Formula, Case, Theory, Remark, Initial-state O 1s binding-energy shift (relative to its element's mean in the defect-free film) [eV], Initial-state O 1s binding-energy shift (relative to the same atom without the defect) [eV]
a-InGaZnO (In:Ga:Zn = 3:1:2), "O atom (bonded to 2 In and 1 Ga; 3.06 Å from the defect) at an O vacancy holding two H (charge +2; as one H on metal and a hydroxyl; the missing O was bonded to 2 In and 1 Ga; nearest metals Ga at 1.8 Å, In at 2.2 Å, In at 2.4 Å, Ga at 3.4 Å and Zn at 3.5 Å)", DFT (r2SCAN), "not checked against measurements; a learned potential made the glass; without the cell's charged background, about 0.2 eV higher per unit of positive charge; with the core hole its sign may differ", -0.20, 0.24
amorphous InGaZnO4 (cooled at 270 K/ps), "O atom (bonded to 1 In and 3 Zn; 3.28 Å from the defect) at an O vacancy holding two H (charge +2; as one H on metal and a hydroxyl; the missing O was bonded to 2 In and 1 Ga; nearest metals Ga at 1.8 Å, In at 2.4 Å, Zn at 2.9 Å, In at 3.0 Å and In at 3.7 Å)", DFT (r2SCAN), "not checked against measurements; a learned potential made the glass; without the cell's charged background, about 0.2 eV higher per unit of positive charge; with the core hole its sign may differ", 0.33, -0.07
amorphous In-Zn-O with In:Zn = 2:1, "O atom (neighbours Zn at 2.03 Å (which has 4 O), In at 2.16 Å (5 O), In at 2.21 Å (5 O), In at 2.47 Å (6 O); 2.4 Å from the defect) at interstitial H (charge -1; as H on metal; nearest metals In at 1.8 Å, In at 1.9 Å, Zn at 2.9 Å, In at 3.0 Å and Zn at 3.4 Å)", DFT (r2SCAN), "not checked against measurements; a learned potential made the glass; usually not the lowest form at this charge; without the cell's charged background, about 0.2 eV higher per unit of positive charge; with the core hole its sign may differ", 0.11, -0.61
a-InGaZnO (In:Ga:Zn = 4:2:3), "O atom (bonded to 2 In and 1 Ga; 2.60 Å from the defect) at interstitial H (charge +1; as a hydroxyl; nearest metals Zn at 2.4 Å, In at 2.4 Å, In at 2.7 Å, In at 2.8 Å and In at 3.0 Å)", DFT (r2SCAN), "not checked against measurements; a learned potential made the glass; without the cell's charged background, about 0.2 eV higher per unit of positive charge; with the core hole its sign may differ", 0.10, -0.02
amorphous In-Ga-Zn oxide (In:Ga:Zn = 1:3:2), "O atom (bonded to 1 In, 1 Ga and 1 Zn; 3.23 Å from the defect) at interstitial H (charge -1; as a hydroxyl; nearest metals Zn at 2.4 Å, In at 2.7 Å, Ga at 2.7 Å, Zn at 2.7 Å and In at 2.8 Å)", DFT (r2SCAN), "not checked against measurements; a learned potential made the glass; metals trap two of the electrons, and in HSE06 such forms are almost never as stable as charge +1; includes a lasting rearrangement of the glass; without the cell's charged background, about 0.2 eV higher per unit of positive charge; with the core hole its sign may differ", -0.25, -0.19
a-InGaZnO (In:Ga:Zn = 2:2:1), "O atom (bonded to 1 In, 2 Ga and 1 Zn; 2.32 Å from the defect) at interstitial H (charge -1; as H on metal; nearest metals Ga at 1.6 Å, In at 1.9 Å, Ga at 2.7 Å, Zn at 3.1 Å and Ga at 3.2 Å)", DFT (r2SCAN), "not checked against measurements; a learned potential made the glass; usually not the lowest form at this charge; without the cell's charged background, about 0.2 eV higher per unit of positive charge; with the core hole its sign may differ", -0.15, -0.36
a-InGaZnO (In:Ga:Zn = 2:1:1), "O atom (bonded to 2 In and 2 Zn; 3.22 Å from the defect) at interstitial H (charge -1; as H on metal; nearest metals In at 1.8 Å, In at 2.3 Å, Zn at 2.4 Å, Zn at 3.0 Å and Zn at 3.1 Å)", DFT (r2SCAN), "not checked against measurements; a learned potential made the glass; usually not the lowest form at this charge; without the cell's charged background, about 0.2 eV higher per unit of positive charge; with the core hole its sign may differ", 0.23, 0.14
a-InGaZnO (In:Ga:Zn = 10:1:1), "O atom (bonded to 2 In and 2 Zn; 3.44 Å from the defect) at an O vacancy holding two H (charge 0; as two H on metals; the missing O was bonded to 3 In and 1 Zn; nearest metals In at 2.1 Å, In at 2.2 Å, Zn at 2.3 Å, In at 3.1 Å and In at 3.2 Å)", DFT (r2SCAN), not checked against measurements; a learned potential made the glass; with the core hole its sign may differ, -0.42, -0.40
a-In2O3, "O atom (bonded to 4 In; 3.07 Å from the defect) at an O vacancy holding one H (charge -1; as H on metal; the missing O was bonded to 3 In; nearest metals In at 1.4 Å, In at 1.9 Å, In at 2.3 Å, In at 3.1 Å and In at 3.8 Å)", DFT (r2SCAN), "not checked against measurements; a learned potential made the glass; metals trap two of the electrons, and in HSE06 such forms are almost never as stable as charge +1; without the cell's charged background, about 0.2 eV higher per unit of positive charge; with the core hole its sign may differ", 0.24, 0.04
a-InGaZnO (In:Ga:Zn = 1:1:2), "O atom (bonded to 2 In and 2 Zn; 3.66 Å from the defect) at an O vacancy (charge 0; the missing O was bonded to 3 In and 1 Zn; nearest metals In at 1.8 Å, Zn at 1.8 Å, In at 2.2 Å, In at 2.9 Å and Zn at 3.7 Å)", DFT (r2SCAN), not checked against measurements; a learned potential made the glass; with the core hole its sign may differ, 0.08, 0.09